[r2SCAN] Ti5ON4 (Immm): net spin moment = 0.0 μB/atom
[r2SCAN+U] MgNi2F6 (P-31m): modulus of rigidity = 51 GPa, Young's modulus = 131 GPa
[HSE06] Ba₂CaSi₄B₂O₁₄ (No. 121): computed smallest direct gap = 6.72 eV
[r2SCAN] pyrite-type CuSe₂: B0 = 72 GPa
[r2SCAN (on a learned potential's structures, which DFT didn't relax again where its forces were small, with any size correction from that potential's own relaxations)] LiSiBO₄ (No. 82), ion: Li, by: vacancy, directions: 1 (remark: here with no correction for the supercell's size): diffusion barrier of lithium vacancies along the easiest route = 0.83 eV
[the RPA on the volume (on r2SCAN's orbitals)] Li₃Pd₂H₄ (No. 139): RPA equilibrium volume = 8.66 A^3/atom
[AFQMC on cohesion (with the RPA's size correction)] defect chalcopyrite HgIn₂Se₄: cohesive energy from auxiliary-field quantum Monte Carlo = 2.89 eV per atom, proportion of the cohesion energy arising from correlation effects = 48 %
[HSE06] Ca₄AsBr₅ (No. 12): computed bandgap = 2.7 eV
[r2SCAN] CaCu₂Sn₂ (No. 12): ΔEf = -0.3 eV per atom
[r2SCAN] YBi3O6 (R-3): net spin moment = 0.0 μB/atom
[HSE06] P (No. 194): computed smallest direct gap = 2.48 eV; vs observed: P (black phosphorus, Cmce): band gap 0.3 eV (bulk)
[r2SCAN] MoRu₇ (No. 187), (101̄0) facet: γ_surf = 3.0 J m⁻²